r²SCAN+rVV10 predicts that RuO4 adsorbed on a full inhibitor layer of C6H6 (bound by C6H6 → C6H6*; 2.5 per nm²) on Ru(0001) (clean surface) (simulation cell cross-section 1.57 nm²) has a minimum interatomic distance between O of the adsorbed molecule and Ru of the substrate surface of 2.19 Å, a vertical position of the precursor's Ru atom relative to the topmost non-hydrogen atom of the unperturbed layer, positive above of 1.4 Å and a q_Bader of the adsorbed molecule of -1.34 e.